First-principles data

Within r²SCAN, gold at the palladium position (Au(Pd)) in Pd2Sc2Ge (C2/c) (1 out of 12) is found to have a density of states within about 0.4 eV of the Fermi level of 0.501 states/eV per atom.
Within r²SCAN, lanthanum at the barium position (La(Ba)) (site 2 of 2) in 6H-FeBaO3 (1 out of 6) is found to have a substitution energy of -2.1 eV.
Within SCAN, a neutral silver vacancy defect (Vac(Ag)) in AgAu3 (P6_3/mmc) (Ag-rich environment, 24 atoms per supercell) (remark: doubtful: it includes the strain energy of another functional's geometry) is found to have a formation energy of 0.9 eV.
Within HSEsol, the (101) surface of BaIr2As2 (I4/mmm) (15.4 Å film) is found to have a calculated band gap of 0.0 eV.
a (101)-oriented RhTa2Zr2 surface (I4/mmm) (d_slab = 9.7 Å) was studied in r2SCAN+D3(BJ), where its density of states within about 0.2 eV of the Fermi level equals 0.877 states/eV per atom.
Within WC, indium at the lead position (In(Pb)) (site 1 of 3) in Sn2Pb3Se4Te (Cm) (1 out of 9) is found to have a calculated gap between filled and empty levels of 0.000 eV.
Within HSE, lanthanum at the yttrium position (La(Y)) in YBa2B2O6Cl (P2_1/m) (1 out of 4) (remark: doubtful: it includes the strain energy of another functional's geometry) is found to have a substitution energy of 0.6 eV.
Within r²SCAN, the (110) surface of HfTaAg (P4/nmm) (14.4 Å film) is found to have a mean distance to the nearest neighbour of 2.830 Å, a distance between the film's outermost nuclei of 12.11 Å and a shortest distance between two atoms of 2.708 Å.